Computed values

Q: What does r²SCAN give for BaPtP (P2₁3)?
A: The plasma energy ħω_p (r2SCAN) is 1.66 eV, the electrical resistivity of a square nanowire 8 nm wide at room temperature (r2SCAN) is 201.2 μΩ·cm, the electrical resistivity due to phonon scattering at 77 K, calculated with Ziman's formula and the r2SCAN functional is 21.18 μΩ·cm, the temperature coefficient of the phonon-limited resistivity at room temperature in r2SCAN is 0.369 % per K, the r2SCAN Drude scattering time τ at room temperature is 13.0 fs and the resistivity anisotropy ρ_max/ρ_min (r2SCAN) is 1.

Q: What does r²SCAN give for YRhGeH₂ (P6₃/mmc)?
A: The plasma energy ħω_p (r2SCAN) is 4.79 eV, the electrical resistivity of a square nanowire 8 nm wide at room temperature (r2SCAN) is 46.0 μΩ·cm, the electrical resistivity due to phonon scattering at 77 K, calculated with Ziman's formula and the r2SCAN functional is 7.03 μΩ·cm, the phonon-limited temperature coefficient of resistivity α (300 K) is 0.369 % per K, the r2SCAN Drude scattering time τ at room temperature is 5.4 fs and the resistivity anisotropy ρ_max/ρ_min (r2SCAN) is 1.58.

Q: What does r²SCAN give for thorium monophosphide (ThP) (Fm3̄m)?
A: The plasma energy ħω_p (r2SCAN) is 5.66 eV, the electrical resistivity of a square nanowire 8 nm wide at room temperature (r2SCAN) is 23.6 μΩ·cm, the electrical resistivity due to phonon scattering at 77 K, calculated with Ziman's formula and the r2SCAN functional is 2.32 μΩ·cm, the temperature coefficient of the phonon-limited resistivity at room temperature in r2SCAN is 0.36 % per K, the Drude transport lifetime τtr at room temperature is 10.9 fs and the resistivity anisotropy ρ_max/ρ_min (r2SCAN) is 1.

Task: estimate the r²SCAN result for C15 NaPt₂.
Answer: plasma energy ħω_p (r2SCAN) 5.55 eV, electrical resistivity of a square nanowire 8 nm wide at room temperature (r2SCAN) 29.8 μΩ·cm, electrical resistivity due to phonon scattering at 77 K, calculated with Ziman's formula and the r2SCAN functional 2.15 μΩ·cm, temperature coefficient of the phonon-limited resistivity at room temperature in r2SCAN 0.35 % per K, Drude transport lifetime τtr at room temperature 14.3 fs and resistivity anisotropy ρ_max/ρ_min (r2SCAN) 1

Q: What does r²SCAN give for PaAs₂ (P4/nmm)?
A: The plasma energy ħω_p (r2SCAN) is 3.78 eV, the electrical resistivity of a square nanowire 8 nm wide at room temperature (r2SCAN) is 40.3 μΩ·cm, the Ziman resistivity ρe-ph at T = 77 K is 6.09 μΩ·cm, the temperature coefficient of the phonon-limited resistivity at room temperature in r2SCAN is 0.349 % per K, the r2SCAN Drude scattering time τ at room temperature is 10.7 fs and the resistivity anisotropy ρ_max/ρ_min (r2SCAN) is 6.8.

Task: estimate the r²SCAN result for Li₂Pt₂H₃ (Cmmm).
Answer: plasma energy ħω_p (r2SCAN) 8.06 eV, electrical resistivity of a square nanowire 8 nm wide at room temperature (r2SCAN) 7.0 μΩ·cm, electrical resistivity due to phonon scattering at 77 K, calculated with Ziman's formula and the r2SCAN functional 0.41 μΩ·cm, temperature coefficient of the phonon-limited resistivity at room temperature in r2SCAN 0.566 % per K, r2SCAN Drude scattering time τ at room temperature 17.7 fs and maximum-to-minimum directional resistivity ratio 1.91

Q: What does r²SCAN give for V₂ZnC (P6₃/mmc)?
A: The plasma energy ħω_p (r2SCAN) is 2.23 eV, the electrical resistivity of a square nanowire 8 nm wide at room temperature (r2SCAN) is 85.5 μΩ·cm, the electrical resistivity due to phonon scattering at 77 K, calculated with Ziman's formula and the r2SCAN functional is 6.55 μΩ·cm, the phonon-limited temperature coefficient of resistivity α (300 K) is 0.41 % per K, the r2SCAN Drude scattering time τ at room temperature is 17.2 fs and the resistivity anisotropy ρ_max/ρ_min (r2SCAN) is 1.04.

Task: estimate the r²SCAN result for Pd5TlP (P4/mmm).
Answer: plasma energy ħω_p (r2SCAN) 3.28 eV, electrical resistivity of a square nanowire 8 nm wide at room temperature (r2SCAN) 34.3 μΩ·cm, electrical resistivity due to phonon scattering at 77 K, calculated with Ziman's formula and the r2SCAN functional 2.49 μΩ·cm, temperature coefficient of the phonon-limited resistivity at room temperature in r2SCAN 0.36 % per K, r2SCAN Drude scattering time τ at room temperature 32.9 fs and maximum-to-minimum directional resistivity ratio 1.67